Computed values

formula & symmetry & functional & modulus of rigidity [GPa] & modulus of elasticity [GPa] \\
\hline
NaFePdO4 & P2/m & r2SCAN+U & 49 & 122 \\
V4ReSi3 & I4/mcm & r²SCAN & 117 & 300 \\
Li16Cu5Al11 & P-4m2 & r²SCAN & 43 & 102 \\
Al2 As4 Ca1 Ga2 & #164 & r²SCAN & 45 & 111 \\
Na2 Rb2 Se1 & #166 & r²SCAN & 3 & 8 \\
Bi1 Hf1 Lu1 Pt2 Sn1 & #115 & r²SCAN & 58 & 149 \\
S3 Sb1 Tl3 & #160 & r2SCAN+rVV10 & 11 & 29 \\
Be5 Ni4 Si2 & #164 & PBEsol & 91 & 234 \\
Mo1 Nb2 Pb5 Te2 & #123 & r2SCAN+rVV10 & 19 & 50 \\
Co2 Ga1 Rh3 S8 & #166 & r2SCAN+rVV10 & 51 & 133 \\
Cs2Te2S & Pnma & r²SCAN & 6 & 15 \\
V2Mo2O11 & R-3m & r2SCAN+U & 32 & 80 \\
BaRuIrB2 & I-4m2 & r²SCAN & 46 & 120 \\
vasilite (Pd$_{16}$S$_{7}$) & - & r²SCAN & 35 & 97 \\
CH$_{2}$BN & #25 & r2SCAN+rVV10 & 57 & 140 \\
half-Heusler NaMgP & #216 & r²SCAN & 34 & 82 \\
O6 Sb2 Tl1 & #162 & r2SCAN+rVV10 & 43 & 114 \\
O3 Ra1 Tl1 & #221 & r²SCAN & 56 & 142 \\
O1 Sn1 & #159 & r2SCAN+rVV10 & 24 & 62 \\
Li1 N1 & #62 & r²SCAN & 51 & 123 \\
Au2 Pd7 Y3 & #65 & r2SCAN+rVV10 & 66 & 172 \\
Hf2 K2 N3 O2 Y1 & #166 & r²SCAN & 72 & 180 \\
Ba1 N4 & #139 & PBEsol & 12 & 33 \\
Co1 Fe2 Rh1 & #123 & r²SCAN & 94 & 245 \\